Crystal & System & Method & Remark & Internuclear distance of the oxygen-gallium bond [Å] & Substrate–adsorbate bond distance d(O–Ta) [Å] \\
\hline
bare a-InGaZnO4 & surface O atom (bonded to Ga, and to Ta of the adsorbate; 0.2 Å below the adsorbate-free surface's top heavy atom) beside intact adsorbed TaCl5, at a coverage of 0.86/nm² & r²SCAN+rVV10 & one small patch, and a learned potential made the glass; partly dissociated, with a bond stretched by over 18%; a bond of the surface opens & 1.82 & 1.83 \\